First-principles data

| Compound | Space group | System | observed | Theory | Remark | Average electron effective mass [mₑ] |
|---|---|---|---|---|---|---|
| AlScLa2O6 | I4/m | ε_biax = +0.5% in the (100) plane | - | DFT-PBEsol | - | 0.68 |
| Mo4SSeTe6 | Pm | +1% uniaxial strain along [010], other dimensions held | - | r²SCAN+D3(BJ) | doubtful: the k-points may have missed a band edge, or a crossing of bands | 0.75 |
| Y2In3N5 | R-3m | - | - | DFT-PBE | - | 0.15 |
| LiAsSe2 | C2/m | - | - | DFT-PBE | - | 1.00 |
| M'-TaYO4 | - | under uniaxial strain of -1% in the [010] direction | - | DFT-PBE | doubtful: the k-points may have missed a band edge, or a crossing of bands | 1.80 |
| Zn5HgS4Se2 | Cm | ε_biax = +0.5% in the (001) plane | - | DFT-PBE | - | 0.11 |
| Al2Sc4GaN7 | I4mm | ε_biax = +1.5% in the (110) plane | - | DFT-PBE | - | 0.24 |
| Ga2InY3N6 | P3m1 | - | - | optB88-vdW | - | 0.19 |
| Zn2NaKF6 | Fm-3m | ε = +3% along [001], all other strain components zero | - | DFT-PBE | - | 0.45 |
| InB2AlP4 | Amm2 | +2% uniaxial strain along [001] | - | DFT-r2SCAN | - | 0.49 |
| CuLiO | I4/mmm | - | - | WC | doubtful | 0.62 |
| Ga6PAs5 | P3m1 | - | - | DFT (LDA) | - | 0.05 |
| Zn4SSe2Te | Pmm2 | under uniaxial strain of -1% in the [100] direction | - | GLLB-SC | - | 0.14 |
| Hf3ZrO8 | Pmm2 | - | - | DFT-PBEsol | doubtful: the result may have an error that comes from the set-up or the analysis | 0.95 |
| Al5PAs3Sb | Cm | - | - | PBE+D3(BJ) | doubtful | 0.36 |
| SnCdSi2O6 | C2/c | - | - | DFT-r2SCAN | - | 1.67 |
| BiNbLi2O6 | R-3 | - | - | DFT-PBEsol | - | 0.73 |
| Ga2InYO6 | P-3m1 | - | - | DFT-PBE | - | 0.28 |
| ZrHfSr2O6 | Pmm2 | - | - | DFT-PBE | - | 0.58 |
| rock salt SrSe | Fm-3m | ε_biax = +3% in the (001) plane | - | WC | doubtful | 0.40 |
| Rb2CaH2Cl2 | P4/mmm | - | - | PBE+D3(BJ) | - | 0.88 |
| Sn2ZrHfS8 | Pm | ε_biax = -1% in the (001) plane | - | r²SCAN+D3(BJ) | - | 0.72 |
| AlGaP2 | Pmc21 | +2.25% [010]/[001] shear strain | - | PBE+SOC | doubtful | 0.32 |
| SnSSe | P3m1 | +1.6% biaxial strain in the (0001) plane, other dimensions held | - | PBE+D3(BJ) | - | 0.33 |
| ZrTiO4 | Cmmm | same cell size and shape as HfZrO4 | - | DFT-PBEsol | doubtful | 1.06 |
| Pb2ZrTiO6 | P4/mmm | - | - | DFT-PBEsol | doubtful | 0.78 |
| Zn2CdMgO4 | Cm | under biaxial strain of +2% in the (001) plane, other dimensions fixed | - | DFT-PBE | - | 0.16 |
| wurtzite AlAs | P63mc | - | AlAs (zinc blende, F-43m): electron mass 0.71 m_e (density-of-states) | DFT-PBE | doubtful | 0.19 |
| AlYN2 | P3m1 | - | - | mBJ | - | 0.32 |
| Sb2O3 | Fdd2 | on the lattice of Au2O3 | - | GLLB-SC | - | 0.31 |
| NaK2Cl3 | I4/mmm | - | - | PBE+D3(BJ) | - | 0.44 |
| Ga4Y3N7 | C2/m | - | - | DFT-PBEsol | doubtful | 0.21 |